Calculated properties

r²SCAN+rVV10//rev-vdW-DF2 predicts that the reaction Mo(CH2CHCH2)Cp(CO)2* → Mo(cyclo[CCHCHCHCH])(CH2CHCH2)(CO)2* + H* on Mo(110) precovered with 4.6 H per nm² (1.75 nm² cell) (remark: the same calculation in rev-vdW-DF2 missed its lab check on clean surfaces' barriers; a bond is so stretched that an adsorbate may be little more than its pieces; an adsorbed state may be short-lived; the barrier may be far too high, as the path may not begin at the reactant's lowest pose) has an intrinsic activation energy of the surface step, from the adsorbed reactant of 1.14 eV.